Q: What does MACE-MPA-0 (machine-learned potential) give for CsY2TlTe4 in P-6m2, hexagonal?
A: The lowest optical-branch frequency at the BZ center (negative for an imaginary mode) is 26.07 1/cm.

Q: What does MACE-MPA-0 (machine-learned potential) give for CsRbSc2O4 in P-6m2, hexagonal?
A: The lowest optical-branch frequency at the BZ center (negative for an imaginary mode) is 50.98 1/cm.

Q: What does PET-OMat-S (machine-learned potential) give for Ti4Bi2Sb5As in Amm2, orthorhombic?
A: The lowest optical-branch frequency at the BZ center (negative for an imaginary mode) is 63.34 1/cm.

Task: estimate the DFT-r2SCAN result for V2Au in C2/m, monoclinic.
Answer: lowest optical-branch frequency at the BZ center (negative for an imaginary mode) 93.03 1/cm

Task: estimate the SevenNet-0 (machine-learned potential) result for CdGaAlSSe3 in P1, triclinic (ε_biax = +2% in the (001) plane, all other strains zero).
Answer: lowest optical-branch frequency at the BZ center (negative for an imaginary mode) 59.80 1/cm

Q: What does DFT-PBEsol give for Pt2Fe7 in P-31m, trigonal (remark: doubtful: the cells may be in different spin or electronic states, so their differences needn't come from the stated change)?
A: The lowest optical-branch frequency at the BZ center (negative for an imaginary mode) is 52.23 1/cm.

Task: estimate the DFT-PBEsol result for MgPb5SSe5 in P2/m (+1.5% biaxial strain in the (001) plane).
Answer: lowest optical-branch frequency at the BZ center (negative for an imaginary mode) 29.41 1/cm

Task: estimate the DFT-PBEsol result for Li2S in Pnma (-0.5% biaxial strain in the (100) plane).
Answer: lowest optical-branch frequency at the BZ center (negative for an imaginary mode) 93.66 1/cm, one-third of the trace of the high-frequency dielectric tensor 4.580 and isotropically averaged refractive index n(λ → ∞) 2.140

Task: estimate the DFT-PBEsol result for WAgGa2 in P4/mmm, tetragonal.
Answer: lowest optical-branch frequency at the BZ center (negative for an imaginary mode) 14.85 1/cm

Q: What does r2SCAN+D3(BJ) give for AcHgO6I in P312, trigonal?
A: The lowest optical-branch frequency at the BZ center (negative for an imaginary mode) is -38.98 1/cm, the one-third of the trace of the high-frequency dielectric tensor is 3.835, the isotropically averaged refractive index n(λ → ∞) is 1.958 and the linear birefringence (e-ray index minus o-ray index) is -0.145.

Q: What does DFT-PBEsol give for LaCo2PbSi in I4mm, tetragonal?
A: The lowest optical-branch frequency at the BZ center (negative for an imaginary mode) is 108.5 1/cm.

Task: estimate the DFT-HSE06 result for MnCo in Pmma, orthorhombic (biaxially strained by +0.5% in the (001) plane).
Answer: lowest optical-branch frequency at the BZ center (negative for an imaginary mode) 160.0 1/cm

Task: estimate the DFT-HSE06 result for GeSe2 in Pa-3, cubic (in the PbSe2 lattice).
Answer: lowest optical-branch frequency at the BZ center (negative for an imaginary mode) -126.5 1/cm

Task: estimate the DFT-PBEsol result for SrAgLiSi2 in I-4m2, tetragonal.
Answer: lowest optical-branch frequency at the BZ center (negative for an imaginary mode) 109.5 1/cm, 300 K lattice-scattering resistivity in the basal plane 16.73 μΩ·cm, phonon-limited resistivity along the c axis at room temperature 11.73 μΩ·cm, λe-ph 0.293 and electron mean free path at room temperature 11.11 nm

Q: What does r2SCAN+D3(BJ)-ATM give for Rb2OsO2F4 in C2/m, monoclinic?
A: The lowest optical-branch frequency at the BZ center (negative for an imaginary mode) is 72.00 1/cm, the one-third of the trace of the high-frequency dielectric tensor is 2.574 and the isotropically averaged refractive index n(λ → ∞) is 1.604.

Task: estimate the PET-OMat-S (machine-learned potential) result for ScZr3N4 in Cmmm, orthorhombic.
Answer: lowest optical-branch frequency at the BZ center (negative for an imaginary mode) 156.1 1/cm

Q: What does DFT-PBEsol give for RuCu2Al in F-43m?
A: The lowest optical-branch frequency at the BZ center (negative for an imaginary mode) is 174.2 1/cm.

Task: estimate the vdW-DF2 result for Li6NO5I in F-43m, cubic.
Answer: lowest optical-branch frequency at the BZ center (negative for an imaginary mode) 132.4 1/cm

Q: What does DFT-PBEsol give for Ba3ZnO in Pm-3m, cubic?
A: The lowest optical-branch frequency at the BZ center (negative for an imaginary mode) is 17.74 1/cm.

Task: estimate the SevenNet-l3i5 (machine-learned potential) result for TiNb5 in Cmmm, orthorhombic (external pressure of 2.5 GPa).
Answer: lowest optical-branch frequency at the BZ center (negative for an imaginary mode) 87.92 1/cm

Task: estimate the DFT-PBEsol result for Nb5Mo3 in P4/mmm, tetragonal.
Answer: lowest optical-branch frequency at the BZ center (negative for an imaginary mode) 57.87 1/cm

Task: estimate the PET-OMAD-S (machine-learned potential) result for stannite Cu2CdSiTe4 in I-42m.
Answer: lowest optical-branch frequency at the BZ center (negative for an imaginary mode) 40.25 1/cm

Q: What does DFT-r2SCAN give for MgAg2Al2 in C2/m, monoclinic (biaxially strained by +2.4% in the (001) plane)?
A: The lowest optical-branch frequency at the BZ center (negative for an imaginary mode) is 67.16 1/cm.

Task: estimate the DFT-PBEsol result for Al3Ga2PAs4 in Imm2, orthorhombic.
Answer: lowest optical-branch frequency at the BZ center (negative for an imaginary mode) 65.32 1/cm